compound & space group & system & functional & shortest O–O distance [angstrom] & minimum O–Ti nearest-neighbor distance [angstrom] & minimum O–Si nearest-neighbor distance [angstrom] & shortest Ti–Ti distance [angstrom] & minimum Ti–Si nearest-neighbor distance [angstrom] & shortest Si–Si distance [angstrom] \\
\hline
titanium disilicide & Cmcm & O atoms randomly occupying interstitial sites, 3.0 per 100 lattice sites, begun on the site that a later DFT search found & DFT (PBEsol) & 2.49 & 2.02 & 1.70 & 3.11 & 2.44 & 2.31 \\